1. wurtzite AlN(0001) film sandwiched between two W(110) electrodes under short-circuit boundary conditions, 8 cation planes thick, bcc W strained to fit the film, abrupt single-domain model, polarized from bottom to top, with one N vacancy in the layer of cation plane 3 from the bottom, one per 42 Å², neutral cell: r²SCAN+rVV10 (remark: not checked against measurements) ΔE_vac (ref. N2, 0 K, uncorrected) 5.91 eV, number of electrons donated by the defect to the bottom electrode's own atoms (Bader analysis) 0.37, defect-induced Bader electron gain of the top electrode's own atoms 0.06